| Crystal | Symmetry | System | Functional | Result |
|---|---|---|---|---|
| CdAs2 | I4122 | +2% biaxial strain in the (110) plane, other dimensions held | WC | energy relative to the unstrained cell 7.325 meV/atom; mean in-plane stress, positive in tension 2.186 GPa |
| Mg-Rh-Ag compound Mg₅RhAg | P4/mmm | - | DFT-r2SCAN | elastic constant C33 75.15 GPa; elastic constant C44 30.55 GPa; Poisson's ratio (Hill average) 0.315; longitudinal speed of sound in a polycrystal 4.831 km/s; transverse speed of sound in a polycrystal 2.509 km/s; elastic Debye temperature 309.9 K |